hydrophilite (CaCl2) | r2SCAN | electronic permittivity by r2SCAN 2.71
LiAlSi2O6 (space group C2/c) | r2SCAN | electronic permittivity by r2SCAN 2.76
hexagonal BiNa6H2Br (space group No. 194) | r2SCAN | electronic permittivity by r2SCAN 4.91
Ba3ZnON2 (space group P4/mmm) | r2SCAN | electronic permittivity by r2SCAN 5.85
bismuthinite (Bi2S3) (space group Pnma) | r2SCAN | electronic permittivity by r2SCAN 10.94 [measured: electronic permittivity = 10.9 (orthorhombic)]
AgHgAsS3 (space group Cc) | r2SCAN | electronic permittivity by r2SCAN 8.64
Li3TaS4 (space group P-43m) | r2SCAN | electronic permittivity by r2SCAN 2.85
elpasolite Cs2NaYBr6 (space group Fm-3m) | r2SCAN | electronic permittivity by r2SCAN 2.97